| Formula | Symmetry | System | experiment | Method | Remark | Result |
|---|---|---|---|---|---|---|
| CuNiAl3 | #156 | - | - | PBE | - | electronic DOS in a window of about ±0.2 eV centered on the Fermi energy 0.203 states/eV per atom; isotropically averaged Drude plasma energy 5.633 eV; ħω_p,ab 5.946 eV; ωp ∥ c 4.950 eV; directionally averaged resistivity–mean free path product 14.57 10⁻¹⁶ Ω m²; ρλ figure of merit for basal-plane transport 13.21 10⁻¹⁶ Ω m² |
| Pt | #225 | - | shear modulus 61 GPa (fcc), Young's modulus 168 GPa (isotropic), C11 346.7 GPa (fcc, 298 K), C12 251 GPa (fcc) | PBEsol | - | electronic DOS in a window of about ±0.2 eV centered on the Fermi energy 1.778 states/eV per atom; Fermi-surface average of vF 4.310 10⁵ m/s; polycrystalline shear modulus in the Voigt-Reuss-Hill approximation 67.68 GPa; modulus of elasticity (Hill average) 188.4 GPa; elastic constant C11 360.5 GPa; elastic constant C12 255.5 GPa |
| WZrS4 | - | 2D sheet, cell parameters taken from WMoS4 | - | MS2 | - | electronic DOS in a window of about ±0.2 eV centered on the Fermi energy 0.441 states/eV per atom |
| TaOSe | #65 | - | - | PBEsol | - | electronic DOS in a window of about ±0.2 eV centered on the Fermi energy 0.512 states/eV per atom |
| MnFePt2 | #119 | - | - | PBE | - | electronic DOS in a window of about ±0.2 eV centered on the Fermi energy 0.647 states/eV per atom; Fermi-surface average of vF 3.430 10⁵ m/s; DOS spin polarization near EF 52.49 %; maximum atom-resolved spin moment 3.592 Bohr magnetons |
| Ti2Cl3I3 | #6 | uniaxial [010] strain of +1.5% | - | PBE+D3(BJ) | doubtful | electronic DOS in a window of about ±0.2 eV centered on the Fermi energy 0.461 states/eV per atom |
| NbMoS2Se2 | #156 | (0001) biaxial strain, ε = -3.6% | - | GFN1-xTB (tight binding) | doubtful: it relaxed to a cell whose proportions differ from the given one's by over 8% | electronic DOS in a window of about ±0.2 eV centered on the Fermi energy 0.716 states/eV per atom; E_strained − E_unstrained 22.11 meV atom⁻¹; direction-averaged in-plane stress σip (positive for tension) -5.883 GPa |
| TaWCrN3 | #156 | - | - | r2SCAN+rVV10 | - | electronic DOS in a window of about ±0.2 eV centered on the Fermi energy 0.424 states/eV per atom; DOS spin polarization near EF 13.81 %; maximum atom-resolved spin moment 2.066 Bohr magnetons |